{"formula": "orthorhombic WOF3", "sg": "#63", "xc": "HSEsol", "near-Fermi-level density of states (DOS, window half-width ≈ 0.2 eV) [states/eV per atom]": 0.481}
{"formula": "tetragonal YCoSi", "sg": "#129", "xc": "BEEF-vdW", "near-Fermi-level density of states (DOS, window half-width ≈ 0.2 eV) [states/eV per atom]": 0.753}
{"formula": "tetragonal La3Zn2Al", "sg": "#123", "xc": "optB88-vdW", "near-Fermi-level density of states (DOS, window half-width ≈ 0.2 eV) [states/eV per atom]": 1.030}
{"formula": "monoclinic MgPd2Ag6 (001)", "sg": "#12", "case": "6.0 Å thin film", "xc": "BLYP", "near-Fermi-level density of states (DOS, window half-width ≈ 0.2 eV) [states/eV per atom]": 0.322}
{"formula": "RuIr8", "case": "(110) slab, film thickness ~12 Å, {100}-oriented with respect to the parent cubic axes, Au in place of the outermost Ir", "xc": "DFT-PBEsol", "near-Fermi-level density of states (DOS, window half-width ≈ 0.2 eV) [states/eV per atom]": 1.025}
{"formula": "cubic ordered NbW0.5Mo0.5 (110)", "sg": "#216", "case": "6.8 Å thin film", "xc": "DFT-PBEsol", "remark": "doubtful", "near-Fermi-level density of states (DOS, window half-width ≈ 0.2 eV) [states/eV per atom]": 1.040}
{"formula": "tetragonal TiRuPtAl (110)", "sg": "#99", "case": "8.9 Å thin film", "xc": "r2SCAN+D3(BJ)", "near-Fermi-level density of states (DOS, window half-width ≈ 0.2 eV) [states/eV per atom]": 0.299}
{"formula": "cubic Ni6BSn2 (111)", "sg": "#225", "case": "13.0 Å thin film", "xc": "DFT (r2SCAN)", "near-Fermi-level density of states (DOS, window half-width ≈ 0.2 eV) [states/eV per atom]": 0.659}
{"formula": "Ca3PdCu", "case": "(010) film, about 8 Å thick (on the ordered crystal's own axes)", "xc": "DFT-PBEsol", "near-Fermi-level density of states (DOS, window half-width ≈ 0.2 eV) [states/eV per atom]": 0.583}
{"formula": "LaZrNi2Ge2", "sg": "P-3m1", "xc": "DFT (r2SCAN)", "near-Fermi-level density of states (DOS, window half-width ≈ 0.2 eV) [states/eV per atom]": 0.516}
{"formula": "monoclinic Sr4Ca3Au2 (010)", "sg": "#12", "case": "4.1 Å thin film", "xc": "DFT (r2SCAN)", "remark": "doubtful", "near-Fermi-level density of states (DOS, window half-width ≈ 0.2 eV) [states/eV per atom]": 0.541}
{"formula": "tetragonal YPd2Ge2 (100)", "sg": "#139", "case": "4.2 Å thin film", "xc": "r2SCAN+SOC", "remark": "doubtful", "near-Fermi-level density of states (DOS, window half-width ≈ 0.2 eV) [states/eV per atom]": 0.611}
{"formula": "orthorhombic ScHfNi (001)", "sg": "#62", "case": "15.3 Å thin film", "xc": "hybrid DFT (HSE06)", "near-Fermi-level density of states (DOS, window half-width ≈ 0.2 eV) [states/eV per atom]": 0.559}
{"formula": "TiNb10", "sg": "C2/m", "case": "(001) surface, 12.3 Å film", "xc": "DFT-PBEsol", "near-Fermi-level density of states (DOS, window half-width ≈ 0.2 eV) [states/eV per atom]": 1.391}
{"formula": "tetragonal FeRhSe2", "sg": "#115", "case": "2D slab, 3 layers thick", "xc": "rev-vdW-DF2", "near-Fermi-level density of states (DOS, window half-width ≈ 0.2 eV) [states/eV per atom]": 0.444}
{"formula": "rhombohedral Ta3CSe3", "sg": "#148", "case": "2D slab, 1L nanosheet", "xc": "r2SCAN+D3(BJ)", "remark": "doubtful: the average over energy may be far from the value at the Fermi level itself, and can even change the other way", "near-Fermi-level density of states (DOS, window half-width ≈ 0.2 eV) [states/eV per atom]": 0.362}
{"formula": "tetragonal Ir5Pt (110)", "sg": "#123", "case": "3.8 Å thin film", "xc": "hybrid DFT (HSE06)", "remark": "doubtful", "near-Fermi-level density of states (DOS, window half-width ≈ 0.2 eV) [states/eV per atom]": 1.313}
{"formula": "monoclinic Li3OsO4 (010)", "sg": "#12", "case": "7.2 Å thin film", "xc": "DFT (LDA)", "remark": "not the ground state", "near-Fermi-level density of states (DOS, window half-width ≈ 0.2 eV) [states/eV per atom]": 0.283, "spin polarization ratio near the Fermi energy [%]": -19.28, "maximum atom-resolved spin moment [μ_B]": 1.497}
{"formula": "rhombohedral Ir2Cu3", "sg": "#166", "xc": "hybrid DFT (HSE06)", "near-Fermi-level density of states (DOS, window half-width ≈ 0.2 eV) [states/eV per atom]": 0.447}
{"formula": "monoclinic HfTaS3Se", "sg": "#6", "case": "2D slab, 2 layers thick", "xc": "r2SCAN+D3(BJ)", "near-Fermi-level density of states (DOS, window half-width ≈ 0.2 eV) [states/eV per atom]": 0.374}
{"formula": "tetragonal YSc2ZrSb2 (100)", "sg": "#107", "case": "4.2 Å thin film", "xc": "DFT-PBEsol", "near-Fermi-level density of states (DOS, window half-width ≈ 0.2 eV) [states/eV per atom]": 1.775}
{"formula": "orthorhombic Ca3Cu2O5 (010)", "sg": "#71", "case": "7.6 Å thin film", "xc": "optPBE-vdW", "near-Fermi-level density of states (DOS, window half-width ≈ 0.2 eV) [states/eV per atom]": 0.343}
{"formula": "Hf3Zn2In", "case": "(101) film, about 12 Å thick ({301} on the underlying tetragonal axes)", "xc": "DFT (r2SCAN)", "near-Fermi-level density of states (DOS, window half-width ≈ 0.2 eV) [states/eV per atom]": 0.982}
{"formula": "rhombohedral IrPt3Sb8 (0001)", "sg": "#148", "case": "3.7 Å thin film", "xc": "DFT (r2SCAN)", "near-Fermi-level density of states (DOS, window half-width ≈ 0.2 eV) [states/eV per atom]": 0.438}
{"formula": "WMoGe2Si2", "sg": "Amm2", "case": "(010) surface, 6.9 Å film", "xc": "DFT (r2SCAN)", "remark": "doubtful", "near-Fermi-level density of states (DOS, window half-width ≈ 0.2 eV) [states/eV per atom]": 0.617}
{"formula": "tetragonal VW2Si6", "sg": "#139", "xc": "vdW-DF3-opt1", "near-Fermi-level density of states (DOS, window half-width ≈ 0.2 eV) [states/eV per atom]": 0.274}
{"formula": "tetragonal ordered Hf0.5Zr0.5Ag (110)", "sg": "#99", "case": "4.8 Å thin film", "xc": "WC", "near-Fermi-level density of states (DOS, window half-width ≈ 0.2 eV) [states/eV per atom]": 1.134}
{"formula": "tetragonal CoPd4Al5 (101)", "sg": "#123", "case": "8.7 Å thin film", "xc": "DFT-PBEsol", "near-Fermi-level density of states (DOS, window half-width ≈ 0.2 eV) [states/eV per atom]": 0.452, "spin polarization ratio near the Fermi energy [%]": 2.87, "maximum atom-resolved spin moment [μ_B]": 0.302}
{"formula": "cubic ordered W0.5Mo0.5 (111)", "sg": "#227", "case": "7.3 Å thin film", "xc": "hybrid DFT (HSE06)", "near-Fermi-level density of states (DOS, window half-width ≈ 0.2 eV) [states/eV per atom]": 0.606}
{"formula": "La2Pd3Zn6", "sg": "P-62m", "case": "(10-10) surface, 13.2 Å film", "xc": "DFT-PBEsol", "remark": "doubtful", "near-Fermi-level density of states (DOS, window half-width ≈ 0.2 eV) [states/eV per atom]": 0.493}
{"formula": "tetragonal Fe4Co3 (100)", "sg": "#139", "case": "7.0 Å thin film", "xc": "DFT-PBEsol", "near-Fermi-level density of states (DOS, window half-width ≈ 0.2 eV) [states/eV per atom]": 0.991, "spin polarization ratio near the Fermi energy [%]": -60.43, "maximum atom-resolved spin moment [μ_B]": 2.953}
{"formula": "Ca2NiCuSn4", "sg": "Amm2", "xc": "DFT (LDA)", "near-Fermi-level density of states (DOS, window half-width ≈ 0.2 eV) [states/eV per atom]": 0.386}